Calculated properties

Crystal & System & Theory & Remark & Passivation reaction energy (negative if exothermic) exchanging atoms with α-rhombohedral B and graphite (Fermi level at mid-gap of 4H-SiC) [eV] \\
\hline
a C dangling bond (backed by three Si) with B in place of the C near the interface of Al2O3 on 4H-SiC(0001) & 1.1 Å into the 4H-SiC from interface 2, the C face, (000-1), of 4H-SiC against Al2O3 & DFT (r2SCAN) & one site in one model; not checked against measurements & 1.50 \\